Calculated properties

With transition-state theory on rev-vdW-DF2//r2SCAN+rVV10, we obtain for hydridodimethylaluminium adsorbed on a full inhibitor layer of aniline (bound by aniline → C6H6N* + ½ H2; 5.4 per nm²) on bare Cu(111) surface (cell footprint 1.48 nm²) (remark: not checked against measurements; with estimated vibrations) a log10 of the first-order rate constant for molecular desorption in s⁻¹ at 150 °C of 12.9.

With transition-state theory on r2SCAN+rVV10, we obtain for dimethylbis(methylcyclopentadienyl)hafnium adsorbed on a full inhibitor layer of butanethiol (bound by BuSH → C4H9S* + ½ H2; 6.1 per nm²), less one molecule per cell, on bare W(110) surface (cell footprint 1.48 nm²) (remark: not checked against measurements; the reference layer relaxed to a lower form; with estimated vibrations) a log10 of the first-order rate constant for molecular desorption in s⁻¹ at 150 °C of 11.9.

With transition-state theory on HSE06-D3(BJ)//r2SCAN+rVV10, we obtain for H2 adsorbed on amorphous Si3N4 with 4.3 NH2 and 4.3 NH per nm², carrying the product of N-H* + MoO2(acac)2 → N-MoO2(acac)* + Hacac (cell footprint 2.33 nm²) (remark: not checked against measurements; one patch of a glass that a learned potential made; the precursor's own reaction is doubtful; the reference surface relaxed to a lower form; the slab has a lower form) a log10 of the first-order rate constant for molecular desorption in s⁻¹ at 150 °C of 12.5, a log10 of the first-order rate constant for molecular desorption in s⁻¹ at 250 °C of 12.5, a log10 of the first-order rate constant for molecular desorption in s⁻¹ at 350 °C of 12.5 and a log10 of the first-order rate constant for molecular desorption in s⁻¹ at 450 °C of 12.4.

With transition-state theory on r2SCAN+rVV10, we obtain for tricarbonyl(trimethylenemethane)ruthenium adsorbed on a full inhibitor layer of octylphosphonic acid (bound by OctPO3H2 → PC8H18O3* + ½ H2; 5.0 per nm²), less one molecule per cell, on bare TiN(100) (1.78 nm² cell) (remark: not checked against measurements; its electronic state is in doubt; with estimated vibrations) a log10 of the first-order rate constant for molecular desorption in s⁻¹ at 150 °C of 12.4.

Calculations on bis(ethylcyclopentadienyl)ruthenium adsorbed on a full inhibitor layer of imidazole (bound by imidazole → C3H3N2* + ½ H2; 4.4 per nm²) on bare Ru(0001) surface (cell footprint 1.57 nm²) with transition-state theory on r2SCAN+rVV10 (remark: not checked against measurements; with estimated vibrations) yield a log10 of the first-order rate constant for molecular desorption in s⁻¹ at 150 °C of 11.8.

With transition-state theory on rev-vdW-DF2//r2SCAN+rVV10, we obtain for MoCl5 adsorbed on a full inhibitor layer of trimethoxy(propyl)silane (bound by Si(nPr)(OMe)3 + H* → SiC5H13O2* + CH4O; 2.5 per nm²) on amorphous HfO2 with 6.7 OH per nm² (1.19 nm² cell) (remark: not checked against measurements; one patch of a glass that a learned potential made; with estimated vibrations) a log10 of the first-order rate constant for molecular desorption in s⁻¹ at 250 °C of 12.2.